{"compound": "MgSnSb2", "space_group": "I41/amd", "method": "Meep, on r²SCAN+rVV10", "extinction ratio of the wire grid at 193 nm [dB]": 11.6, "pass-axis transmittance of the wire grid at 193 nm [%]": 29}
{"compound": "AgIrTb4", "space_group": "F-43m", "system": "gap: HSE06, wavelength: 193, period: 40, width: 12, height: 150", "method": "Meep, on r²SCAN", "extinction ratio of the wire grid at 193 nm [dB]": 24.7, "pass-axis transmittance of the wire grid at 193 nm [%]": 44}
{"compound": "Ga8CoTb2", "space_group": "P4/mmm", "method": "Meep, on r²SCAN", "extinction ratio of the wire grid at 193 nm [dB]": 16.2, "pass-axis transmittance of the wire grid at 193 nm [%]": 31}
{"compound": "rock-salt YAs", "space_group": "Fm-3m", "method": "Meep, on r²SCAN", "extinction ratio of the wire grid at 193 nm [dB]": 21.5, "pass-axis transmittance of the wire grid at 193 nm [%]": 29}
{"compound": "Hf7TiO16", "space_group": "P1", "method": "Meep, on r²SCAN with the gap of HSE06", "extinction ratio of the wire grid at 193 nm [dB]": 9.6, "pass-axis transmittance of the wire grid at 193 nm [%]": 44}
{"compound": "Pd12La2As7", "space_group": "P-3", "method": "Meep, on r²SCAN", "extinction ratio of the wire grid at 193 nm [dB]": 22.7, "pass-axis transmittance of the wire grid at 193 nm [%]": 28}
{"compound": "Sc2OI3", "space_group": "C2/m", "method": "Meep, on r²SCAN+rVV10 with the gap of HSE06", "extinction ratio of the wire grid at 193 nm [dB]": 35.8, "pass-axis transmittance of the wire grid at 193 nm [%]": 27}
{"compound": "TbAl4", "space_group": "Imma", "method": "Meep, on r²SCAN", "extinction ratio of the wire grid at 193 nm [dB]": 9.6, "pass-axis transmittance of the wire grid at 193 nm [%]": 29}